DFT results

Within hybrid DFT (HSE06), a manganese atom occupying a hafnium lattice site (Mn_Hf) in ordered Hf0.5Zr0.5O2 in Pc, no. 7 (polar orthorhombic phase, Hf and Zr in alternate (001) planes, charge +1, spin 2, about C1 symmetry, nucleus: O with 1 Mn at 1.88 Å, 1 Hf at 2.14 Å and 2 Zr at 2.15 to 2.33 Å, 1.88 Å from the atom with the most spin) (remark: a state with opposed spins is lower; the ground state is unsure) is found to have an isotropic part of the ¹⁷O hyperfine tensor of 1.46 MHz, a ¹⁷O dipolar hyperfine coupling T (A∥ = a_iso + 2T) of 3.09 MHz, a ¹⁷O CQ of -3.84 MHz, a quadrupole asymmetry parameter of 0.35, a local spin population from Voronoi analysis of -0.035 electrons and a l = 0 projected spin population in the atom's PAW sphere of -0.001 electrons.
Interstitial iridium (Ir_i) in baddeleyite-type hafnium oxide (charge 0, spin 1/2, about C1 symmetry, nucleus: O with 3 Hf at 2.13 to 2.22 Å and 1 Ir at 2.15 Å, 2.15 Å from the atom with the most spin) was studied in PBEsol on HSE06 geometries (remark: this charge is never the stable one), where its isotropic part of the ¹⁷O hyperfine tensor equals -38.1 MHz, its ¹⁷O dipolar hyperfine coupling T (A∥ = a_iso + 2T) equals -20.9 MHz, its ¹⁷O CQ equals -3.93 MHz and its local spin population from Voronoi analysis equals 0.131 electrons.
Within PBEsol on HSE06 geometries, a defect pair of a fluorine atom occupying an oxygen lattice site and a gallium atom occupying an aluminum lattice site (F_O–Ga_Al) in theta-alumina (charge 0, spin 1/2, on the Al site with 4 O at a mean 1.77 Å and the O site with 3 Al at a mean 1.83 Å, about Cs symmetry, nucleus: O with 1 Ga at 1.89 Å and 3 Al at 1.89 to 1.92 Å, 1.89 Å from the atom with the most spin) (remark: this charge is never the stable one) is found to have an isotropic part of the ¹⁷O hyperfine tensor of -121 MHz, a ¹⁷O dipolar hyperfine coupling T (A∥ = a_iso + 2T) of -13.5 MHz, a ¹⁷O CQ of -1.23 MHz and a local spin population from Voronoi analysis of 0.092 electrons.
Within hybrid DFT (HSE06), a defect pair of a lanthanum atom occupying a zirconium lattice site and a titanium atom occupying a zirconium lattice site (La_Zr–Ti_Zr) in monoclinic zirconia in P21/c, no. 14 (charge -2, spin 1/2, about C1 symmetry, nucleus: O with 1 Ti at 2.02 Å and 2 Zr at 2.02 to 2.14 Å, 2.02 Å from the atom with the most spin) is found to have an isotropic part of the ¹⁷O hyperfine tensor of 2.41 MHz, a ¹⁷O dipolar hyperfine coupling T (A∥ = a_iso + 2T) of -1.70 MHz, a ¹⁷O CQ of -0.56 MHz, a quadrupole asymmetry parameter of 0.86, a local spin population from Voronoi analysis of 0.010 electrons and a site-projected net spin of p character (PAW sphere) of -0.003 electrons.
Within PBEsol on HSE06 geometries, Ge on Si's site next to interstitial Cu in alpha-quartz SiO2 in P3221 (charge +2, spin 1/2, about C1 symmetry, nucleus: O with 1 Si at 1.68 Å, 1 Ge at 1.78 Å and 1 Cu at 2.16 Å, 2.16 Å from the atom with the most spin) is found to have an isotropic part of the ¹⁷O hyperfine tensor of -29.4 MHz, a ¹⁷O dipolar hyperfine coupling T (A∥ = a_iso + 2T) of -10.8 MHz and a local spin population from Voronoi analysis of 0.062 electrons.